low-density a-InGaZnO4 (ρ = 5.24 g/cm³), Zn atom (bonded to 4 O; 2.94 Å from the defect) at interstitial H (charge -1; as H on metal; nearest metals Ga at 1.6 Å, In at 2.7 Å, Ga at 2.7 Å, Ga at 2.9 Å and Zn at 2.9 Å) | r²SCAN (remark: such values missed their lab check; a learned potential made the glass; usually not the lowest form at this charge) | quadrupole coupling C_Q of ⁶⁷Zn 32.6 MHz | field-gradient asymmetry η 0.42